Q: What does PBEsol on rescaled r2SCAN geometries give for (111) cleavage through a layer of substitutional Pd on Ir sites in Ir (iridium) (space group No. 225) (palladium sheet concentration 3.91/nm², equivalent to 1 in every 4 primitive planar cells, neutral supercell, split at an interlayer distance of 2.22 Å) (remark: not checked against measurements)?
A: The change in the work of rigid separation from the pure host value, per palladium atom is -0.45 eV, the rigid-block cohesive strength estimated at the separation of maximum traction in r2SCAN is 41.5 GPa and the relative shift of the maximum traction from the pure-crystal value, estimated at the opening of maximum traction in r2SCAN is -7.2 %.